Within PBEsol on HSE06 geometries, interstitial O in β-Ga2O3 (charge -1, spin 1/2, about Ci symmetry, nucleus: Ga with 6 O at 1.93 to 2.15 Å, 2.53 Å from the atom with the most spin, mean of 2 alike) (remark: this charge is never the stable one) is found to have a ⁶⁹Ga quadrupole coupling constant of 19.4 MHz and a spin density integrated over the atom's Voronoi cell of -0.003 electrons.
Within r2SCAN, an O atom (bonded to 3 In and 1 Ga; 3.26 Å from the defect) at interstitial H (charge +1; as a hydroxyl; nearest metals In at 2.6 Å, In at 2.6 Å, Ga at 2.8 Å, In at 2.8 Å and In at 3.2 Å) in amorphous In-Ga oxide (In:Ga = 3:1) (remark: not checked against measurements; a learned potential made the glass; includes a lasting rearrangement of the glass; without the cell's charged background, about 0.2 eV higher per unit of positive charge; with the core hole its sign may differ) is found to have an O 1s binding energy shift in the initial-state approximation, relative to the O mean in the pristine film of -0.11 eV and an O 1s binding energy shift in the initial-state approximation, relative to the same atom without the defect of -0.16 eV.
Within r2SCAN, a Ga atom (neighbours O at 1.84, 1.87 and 1.91 Å; nearest metal Ga at 3.04 Å; 1.8 Å from the defect) with the most spin in its sphere at an O vacancy (charge +1; the missing O was bonded to 1 In, 2 Ga and 1 Zn; nearest metals Ga at 1.8 Å, In at 1.9 Å, Ga at 2.5 Å, Zn at 2.6 Å and Ga at 3.8 Å) in amorphous In-Ga-Zn oxide (In:Ga:Zn = 1:2:1) (remark: a learned potential made the glass; this form is never the stable one in HSE06) is found to have a s-orbital spin population in the atom's PAW sphere of 0.079 electrons, an α minus β p-electron population in the atom's PAW sphere of 0.086 electrons and an on-site d spin population (PAW sphere) of 0.007 electrons.
Substitutional Sb on the Si site in orthorhombic Si2N2O (space group Cmc21) (charge 0, spin 1/2, about C1 symmetry, nucleus: N with 2 Si at 1.69 Å and 1 Sb at 2.02 Å, 2.02 Å from the atom with the most spin) was studied in PBEsol on HSE06 geometries, where its ¹⁴N isotropic hyperfine coupling constant equals 47.0 MHz, its ¹⁴N anisotropic hyperfine constant b (A∥ = a + 2b) equals 11.0 MHz, its e²Qq/h (¹⁴N) equals -2.15 MHz and its spin density integrated over the atom's Voronoi cell equals 0.215 electrons.
Within r2SCAN, a molecule of O2 occupying an interstice in an amorphous oxide of In and Ga in the atomic ratio 1:1 (charge -1, as a superoxide ion, with O bonded to In at 2.28 Å, In at 2.44 Å, and O bonded to In at 2.24 Å) (remark: a learned potential made the glass) is found to have a d_O–O of 1.323 Å, an ω_max of the defect (harmonic, host fixed) of 1174 cm⁻¹ and a ⟨q_Bader⟩ of those O atoms of -0.39 e.
ZnO (wurtzite), Sr content 16.7% of cation sites (0 GPa, Zn40Sr8O48 quasirandom supercell, single configuration) was studied in LDA (remark: the same calculation in r2SCAN+rVV10 missed its lab check), where its ε∞ perpendicular to c equals 4.63 and its extraordinary component of the high-frequency dielectric tensor, E ∥ c equals 4.68.
An O atom (neighbours Ga at 1.83 Å (which has 3 O), Ga at 1.85 Å (4 O), In at 2.46 Å (5 O); 2.86 Å from the defect) at an O vacancy (charge +1; the missing O was bonded to 2 In, 1 Ga and 1 Zn; nearest metals Ga at 2.1 Å, In at 2.1 Å, Zn at 2.6 Å, In at 2.6 Å and Zn at 3.5 Å) in low-density a-InGaZnO4 model with ρ = 4.75 g·cm⁻³ was studied in HSE06 on r2SCAN geometries (remark: a learned potential made the glass; this form is never the stable one in HSE06), where its s-orbital spin population in the atom's PAW sphere equals 0.008 electrons and its α minus β p-electron population in the atom's PAW sphere equals 0.081 electrons.
The reaction Mo(MeCp)(CO)2(NO) → O* + C8H7MoNO2* (Mo(MeCp)(CO)2(NO) = dicarbonyl(methylcyclopentadienyl)(nitrosyl)molybdenum) at a full inhibitor layer of acetic acid (bound by AcOH → C2H3O2* + ½ H2; 7.4 per nm²) on bare W(110) slab (slab cell with a surface area of 1.48 nm²) was studied in optB88-vdW//r2SCAN+rVV10 (remark: not checked against measurements; from a constrained structure, not a true saddle; the inhibitors move aside, over an unknown barrier), where its ΔE‡ relative to the separated reactants equals 3.48 eV and its transition-state energy relative to the adsorbed state equals 4.13 eV.
Within PBEsol on r2SCAN geometries, Ta-site Ga in amorphous TaN (sample mean, one value per site) (remark: not checked against measurements; a learned potential made the glass) is found to have a substitutional energy with respect to bulk gallium and bulk tantalum of 2.23 eV.
Within DD-r2SCAN, an O vacancy complexed with substitutional Ga on the Sn site in tetragonal rutile SnO2 (most stable geometry for each charge state) (remark: not checked against measurements) is found to have a charge-state +1 relaxation volume, Fermi level pinned to the valence band edge of -3.6 Å³, a relaxation volume in charge state +1 with the Fermi level at the conduction band minimum of 5.0 Å³, a gradient of formation energy against tensile biaxial strain, (001) plane, charge +1, p-type limit (EF at VBM) of 86 meV/% and a dE^f/dε under [100] uniaxial tension, charge state +1, EF = EV of 17 meV/%.
Within rev-vdW-DF2, the surface step MoO2(CH3)F* + H* → MoO2F* + CH4* on the (110) face of molybdenum (remark: the saddle is only one stage's, and another may be higher; DFT didn't follow the whole path) is found to have a molybdenum-carbon distance in the activated complex (bond being broken) of 2.24 Å, a length of the forming C-H bond in the transition state of 1.52 Å, an absolute value of the transition-state imaginary frequency, frozen slab of 874 cm⁻¹, a q_Bader(ads) at the TS of -1.90 e and a ΔZPE‡ (forward) of 0.01 eV.
oxygen vacancy near the Al2O3/Al0.25Ga0.75N(0001) interface (0.8 Å into the amorphous Al2O3 from interface 1, the Ga face, (0001), of Al0.25Ga0.75N against Al2O3, total charge 0, reaction: the O vacancy + H2 → 2 H on its cations) was studied in RPBE (remark: one path at one site in one model; an end point may not be fully relaxed; more than one step, with one saddle converged; the path dips below its end; the products have a lower arrangement; not checked against measurements), where its Ea,rev equals 0.75 eV.
Within r2SCAN+rVV10, the reaction Hf(NEtMe)4 → Hf(NEtMe)3* + NEtMe* (Hf(NEtMe)4 = tetrakis(ethylmethylamido)hafnium) at a full inhibitor layer of acetic acid (bound by AcOH → C2H3O2* + ½ H2; 6.7 per nm²), less one molecule per cell, on bare Cu(111) (1.48 nm² cell) (remark: the inhibitors move aside, over an unknown barrier) is found to have a qB(reacting Cu, TS) from Bader charge analysis of 0.06 e, a qB(reacting Hf, TS) from Bader charge analysis of 2.56 e and a qB(reacting N, TS) from Bader charge analysis of -1.10 e.
Within r2SCAN, interstitial N in HfZrO4 (space group Pc) (polar orthorhombic phase, Hf and Zr in alternate (001) planes, charge -1, at a 3-fold site of O, C1 symmetry, atom: the defect's N, with 1 O, 2 Zr and 1 Hf as neighbours) is found to have an Einstein wavenumber ν̃_E in the stiffest direction with the remaining atoms held fixed of 714 cm⁻¹, a ν̃_E (intermediate-stiffness axis, all other atoms fixed) of 625 cm⁻¹ and a lowest principal Einstein frequency of the atom with the rest of the lattice held fixed of 484 cm⁻¹.
The reaction Si-N + HF → Si-F + H-N of one molecule with one Si-N bond in hydrogenated silicon-rich silicon nitride (SRN, a-SiN:H, H atomic fraction 13%) represented by Si52N56H16 (at one 1.79 Å bond picked for a low product, with the attacked Si bonded to 3 N and 1 Si, and the leaving N to 3 Si at angles of 111° and 128° to the bond, at the transition state) was studied in r2SCAN+rVV10 (remark: the glass is a bond-switching model; the highest of 2 saddles), where its imag. freq. (rest of host fixed) equals 112 cm⁻¹, its d(Si–N) between the attacked and leaving atoms equals 1.93 Å, its internuclear distance r between the attacked silicon and the fluorine of the attacking molecule equals 2.29 Å, its distance between the attacking molecule's fluorine and the transferring hydrogen equals 1.47 Å and its interatomic distance between the departing N and the migrating H equals 1.08 Å.
HfO2:Er (Pca2₁, 6.25% cation-site substitution, 1.56% of O sites vacant for charge balance) (0 GPa, Hf30Er2O63 quasirandom supercell, single configuration) was studied in r2SCAN+rVV10, where its orientationally averaged static dielectric constant, clamped cell equals 20.9, its static dielectric constant along the long a axis at fixed strain equals 18.6, its clamped static relative permittivity along b equals 22.2 and its static k value along the polar c axis at fixed strain equals 21.9.
A Ga atom (bonded to 4 O; 3.51 Å from the defect) at an O vacancy (charge +2; the missing O was bonded to 3 In and 1 Ga; nearest metals In at 2.1 Å, Ga at 2.1 Å, In at 2.4 Å, In at 2.7 Å and Ga at 3.1 Å) in indium gallium oxide (amorphous, 2 In per 1 Ga) was studied in LAK on r2SCAN geometries (remark: such values missed their lab check; a learned potential made the glass), where its ⁷¹Ga quadrupole coupling C_Q (eQV_zz/h) equals 23.8 MHz.
The reaction O-H* + Ru(cymene)(chd) → O-Ru(chd)(cymene·H)* (Ru(cymene)(chd) = (1,3-cyclohexadiene)(p-cymene)ruthenium) at a full inhibitor layer of bis(dimethylamino)dimethylsilane (bound by SiMe2(NMe2)2 + H* → SiC4H12N* + C2H7N; 0.7 per nm²) on SiOCH model surface of methylated a-SiO2 (2.8 Si-CH3/nm², 1.4 OH/nm²) (lateral cell area 1.45 nm², under 10 Pa of gas) was studied in transition-state theory on HSE06-D3(BJ)//r2SCAN+rVV10 (remark: not checked against measurements; an unconfirmed saddle; one patch of a glass that a learned potential made; the product can fall back, so it assumes a further step that takes 1 s; the slab may have a lower form; with estimated vibrations), where its lg(r_net / s⁻¹) per site, competing pathways excluded, T = 150 °C equals -22.0, its lg(r_net / s⁻¹) per site, competing pathways excluded, T = 250 °C equals -20.9 and its lg(r_net / s⁻¹) per site, competing pathways excluded, T = 350 °C equals -20.2.
Within r2SCAN, an O atom (neighbours Zn at 1.94 Å (which has 4 O), Zn at 1.94 Å (4 O), Zn at 1.99 Å (4 O), In at 2.35 Å (6 O); 2.37 Å from the defect) with the most spin in its sphere at interstitial H (charge 0; as H on metal; nearest metals Zn at 1.8 Å, Zn at 2.0 Å, In at 2.2 Å, Zn at 3.1 Å and Zn at 3.1 Å) in indium zinc oxide (amorphous, 1 In per 2 Zn) (remark: a learned potential made the glass; the structure isn't a minimum in HSE06; this form is never the stable one in HSE06) is found to have a ¹⁷O a_iso of -36.0 MHz, a smallest-magnitude principal value of the ¹⁷O hyperfine tensor of -3.0 MHz, a principal ¹⁷O hyperfine coupling constant of intermediate magnitude of -3.0 MHz and a principal ¹⁷O hyperfine coupling constant of largest magnitude of -101 MHz.
Hf on Mg's site in rutile MgF2 (space group P42/mnm) was studied in DD-RSH-CAM, where its nearest-neighbour Hf–F distance, charge state -1 equals 1.99 Å, its off-center displacement of Hf (charge state -1) equals 0.35 Å, its nearest-neighbour Hf–F distance, charge state -2 equals 2.16 Å and its off-center displacement of Hf (charge state -2) equals 0.45 Å.
a shorted capacitor of polar (Pca21) Hf0.5Zr0.5O2 (111) between V(111) electrodes (6 cation planes thick, ordered alloy, bcc V strained to fit the film, abrupt single-domain model, polarization counted from cubic fluorite, planes counted from the interface that the polarization points away from) was studied in r2SCAN+rVV10 (remark: not checked against measurements; an electrode reconstructed), where its layer-projected DOS at the Fermi energy, cation layer 1 equals 0.11 per eV per cation, its layer-projected DOS at the Fermi energy, cation layer 2 equals 0.0056 per eV per cation, its layer-projected DOS at the Fermi energy, cation layer 3 equals 0.00036 per eV per cation, its layer-projected DOS at the Fermi energy, cation layer 4 equals 0.00043 per eV per cation, its layer-projected DOS at the Fermi energy, cation layer 5 equals 0.0081 per eV per cation and its layer-projected DOS at the Fermi energy, cation layer 6 equals 0.14 per eV per cation.
Bis(ethylcyclopentadienyl)ruthenium adsorbed on a full inhibitor layer of hexanethiol (bound by HexSH → C6H13S* + ½ H2; 5.7 per nm²) on bare Ru(0001) slab (slab cell with a surface area of 1.57 nm²) was studied in transition-state theory on optB88-vdW//r2SCAN+rVV10 (remark: not checked against measurements; with estimated vibrations), where its log10 of the molecular desorption rate constant in s⁻¹ at 150 °C equals 12.7.
Substitutional Pb on the Al site in 2H-AlN (q = +1, n_def = 1 × 10²⁰ cm⁻³, no scattering by free carriers) was studied in r2SCAN + T-matrix and Boltzmann transport (remark: this method missed its lab check on dopants that give free carriers; the defect's scattering is probably a little low), where its mean phonon-defect scattering rate at 2 THz (force-constant perturbation only) equals 0.13 ns⁻¹, its mean phonon-defect scattering rate at 3 THz (force-constant perturbation only) equals 0.86 ns⁻¹, its mean phonon-defect scattering rate at 4 THz (force-constant perturbation only) equals 3.6 ns⁻¹, its mean phonon-defect scattering rate at 6 THz (force-constant perturbation only) equals 57 ns⁻¹, its mean phonon-defect scattering rate at 8 THz (force-constant perturbation only) equals 77 ns⁻¹ and its mean phonon-defect scattering rate at 12 THz (force-constant perturbation only) equals 29 ns⁻¹.
the gas-phase dissociative ionization e⁻ + AsH2(iPr) → AsH(iPr)⁺ (rearranged) + H + 2 e⁻ was studied in PBE0-D3(BJ)//ωB97X-D3(BJ) (remark: not checked against measurements), where its 0 K thermochemical threshold energy equals 10.72 eV.
perovskite-phase SrTiO3 with Ba occupying 1 of the Sr sites in 4 formula units (epitaxial (110) film, misfit strain +2%, Pm symmetry, a ≤ b in pseudocubic notation) was studied in PBEsol (remark: the same calculation in PBEsol on the r2SCAN+rVV10 structure missed its lab check; for one orientation of the dopants), where its electronic dielectric constant along a equals 5.95, its ε∞ (E ∥ b) equals 5.95 and its optical-frequency dielectric constant for E ∥ c equals 5.65.
Within r2SCAN+rVV10, atomic F on the (2×1)-reconstructed silicon (100) surface whose dimers each carry one NH2 and one H, with NH2 always on the same side of the row (coverage of 0.85 nm⁻²) (remark: a bond of the surface opens) is found to have an adsorption-induced vacuum level shift of -0.09 eV and an absolute value of the Hirshfeld magnetic moment on the adsorbate of 0.00 μ_B.
Within r2SCAN, a Ga atom (neighbours O at 1.85, 1.92, 1.92 and 1.95 Å; H at 1.90 Å; nearest metal In at 2.99 Å; 1.9 Å from the defect) at interstitial H (charge -1; as H on metal; nearest metals Ga at 1.9 Å, In at 2.0 Å, Zn at 2.5 Å, In at 3.0 Å and In at 3.1 Å) in amorphous In-Ga-Zn oxide (In:Ga:Zn = 2:1:1) (remark: such values missed their lab check; a learned potential made the glass; usually not the lowest form at this charge) is found to have a ⁷¹Ga quadrupole coupling C_Q (eQV_zz/h) of 9.1 MHz and an electric field gradient asymmetry parameter of 0.60.
Within r2SCAN-D4//ωB97X-D3(BJ), the dissociative attachment process e + SiF2Cl2 → F⁻ + SiFCl2 in the gas phase (remark: not checked against measurements) is found to have a 0 K thermochemical threshold energy of 3.30 eV.
Within r2SCAN-D4//ωB97X-D3(BJ), the gas-phase dissociation TaCl3(OtBu) → TaCl3 + OtBu (remark: not checked against measurements; a ground state's spin is unsure) is found to have a bond dissociation energy at 0 K of 4.64 eV.
the gas-phase dissociative ionization e⁻ + V(OiPr) → V⁺ + OiPr + 2 e⁻ was studied in PBE0-D3(BJ)//ωB97X-D3(BJ) (remark: not checked against measurements), where its 0 K thermochemical threshold energy equals 10.57 eV.
Within scalar-relativistic LDA, a pair of neutral Cl and Pd atoms in vacuum (head-on impact, CM-frame energies, lowest electronic state obtained) (remark: not checked against measurements) is found to have a r_min(E = 1000 eV) of 0.560 Å and a r_min(E = 3000 eV) of 0.3831 Å.
Within RPBE//rev-vdW-DF2, Pt(CH3)2(cod) adsorbed on Si-terminated PtSi(011) (axes b < a < c) (cod: 1,5-cyclooctadiene) (remark: the same calculation in rev-vdW-DF2 missed its lab check) is found to have a surface binding energy of the adsorbate, Eb (negative if bound) of -0.22 eV and a reaction energy of formation from solid platinum, gaseous CH4 and gaseous H2 of 11.03 eV.